DFT results

Ga₂SnY₅ in Fmmm, neutral V_Sn, cell size N_atoms = 32 | DFT-r2SCAN | mean radial displacement of the defect's first coordination shell (positive outward): 0.037 Å | maximum host-atom displacement: 0.093 Å
CoCu₂Ni in P3m1, neutral V_Ni, cell size N_atoms = 36 | DFT-r2SCAN | mean radial displacement of the defect's first coordination shell (positive outward): -0.024 Å | maximum host-atom displacement: 0.040 Å
CoIr₂Mn in P4/mmm, neutral V_Co, cell size N_atoms = 32 | DFT-r2SCAN | mean radial displacement of the defect's first coordination shell (positive outward): -0.037 Å | maximum host-atom displacement: 0.046 Å
ScSb3Se4Te2 in P1, neutral Sb vacancy (site 3 of 3), 30-atom cell | r2SCAN+D3(BJ) | mean radial displacement of the defect's first coordination shell (positive outward): -0.010 Å | maximum host-atom displacement: 0.150 Å
Sr2ScZrO6 in P21/c, neutral Sr-on-Sc antisite, 40-atom cell | DFT-r2SCAN | mean radial displacement of the defect's first coordination shell (positive outward): 0.205 Å | maximum host-atom displacement: 0.431 Å
C14 Laves phase TaV₂, neutral Vac_V (6-fold site), cell size N_atoms = 36 | DFT-r2SCAN | mean radial displacement of the defect's first coordination shell (positive outward): -0.181 Å | maximum host-atom displacement: 0.188 Å
CFKMnO₃ in P-6c2, neutral V_K, cell size N_atoms = 42 | DFT-r2SCAN (remark: not the ground state) | mean radial displacement of the defect's first coordination shell (positive outward): 0.095 Å | maximum host-atom displacement: 0.109 Å
InMgNSc₂ in P4/mmm, neutral In_Sc, cell size N_atoms = 30 | DFT-r2SCAN | mean radial displacement of the defect's first coordination shell (positive outward): 0.110 Å | maximum host-atom displacement: 0.110 Å
MgO8Cl2 in P21/c, neutral O vacancy (site 4 of 4), 44-atom cell | DFT-HSE06 | mean radial displacement of the defect's first coordination shell (positive outward): -0.028 Å | maximum host-atom displacement: 0.303 Å
Hf3Ti3Ge2Si in P31m, neutral Ti vacancy, 27-atom cell | DFT-r2SCAN | mean radial displacement of the defect's first coordination shell (positive outward): -0.026 Å | maximum host-atom displacement: 0.225 Å
Al₄LaNb₂ in I4/mmm, neutral V_La, cell size N_atoms = 28 | DFT-r2SCAN | mean radial displacement of the defect's first coordination shell (positive outward): -0.128 Å | maximum host-atom displacement: 0.376 Å
CoSi₃Zr in Cmmm, neutral V_Si (site 3 of 3), cell size N_atoms = 50 | DFT-r2SCAN | mean radial displacement of the defect's first coordination shell (positive outward): -0.183 Å | maximum host-atom displacement: 0.214 Å